[PET-MAD-S 1.6 (machine-learned potential)] In5NiRh4 (P4/mmm, #123), Al(In) center (site 1 of 3), 1 out of 20: substitution energy E_sub = -0.91 eV
[BEEF-vdW] Ga2NTi3 (P4_132, #213), S(N) center, 1 out of 4: substitution energy E_sub = 0.54 eV
[DFT (PBEsol)] AgNa2O4P (I-42m, #121): frequency of the lowest Γ-point optical mode (negative values denote imaginary frequencies) = 57.78 cm⁻¹, mean electronic dielectric constant ε_∞ = 2.957, n_∞ (orientational average) = 1.720, extraordinary minus ordinary refractive index = -0.146
[r2SCAN meta-GGA] ordered Rb0.2K0.8F (C2/m, #12): formation enthalpy = -2.91 eV atom⁻¹